Calculated properties

tetragonal FeZrAs2 (P4/nmm, #129), neutral Zr-on-Fe antisite defect (Zr_Fe), 32-atom cell, from the pure elements; DFT-PBEsol; formation energy: 1.31 eV
orthorhombic YNiAl3 (010) surface (Pnma, #62), 4.0 Å film; DFT (r2SCAN); ⟨d_NN⟩: 2.500 Å; film thickness t from the outermost nuclear positions: 2.598 Å; smallest interatomic separation: 2.418 Å
HfZrZn4 (Immm), (100) surface, 4.3 Å film; r2SCAN+SOC; surface energy per unit area: 1.65 J m⁻²
monoclinic SnReS3Se (C2/m, #12); rev-vdW-DF2; DOS within ~0.4 eV of E_F: 0.306 states/eV per atom
hexagonal Sc3IrRh2Sn3 (P-62m, #189); TM (remark: doubtful: it includes the strain energy of another functional's geometry); formation enthalpy: -0.87 eV/atom
TiCoAl2 (R-3m); EAM (force field); cell volume per atom: 15.6 Å³ per atom
Ti2TaGe6 (C222); DFT-PBEsol; DOS within ~0.4 eV of E_F: 0.345 states/eV per atom
MoSi2-type Ti2Pd (I4/mmm), V substituting for Ti, 1 in 18; r2SCAN+rVV10; DOS within ~0.4 eV of E_F: 0.727 states/eV per atom
rhombohedral Ag6InAl (11-20) surface (R-3, #148), 3.8 Å film; DFT (r2SCAN); ⟨d_NN⟩: 2.676 Å; film thickness t from the outermost nuclear positions: 2.822 Å; smallest interatomic separation: 2.620 Å
tetragonal Hf3Si2 (P4/mbm, #127), Zn dopant on a Si site (Zn_Si), 1 in 12; DFT (r2SCAN); DOS within ~0.4 eV of E_F: 0.643 states/eV per atom
AgGe2As3 (Cc), (010) surface, 18.3 Å film; hybrid DFT (HSE06); valence band maximum below the vacuum level: 4.86 eV
monoclinic V5Al2 (100) surface (C2/m, #12), 4.6 Å film; DFT-PBEsol; vacuum work function: 3.87 eV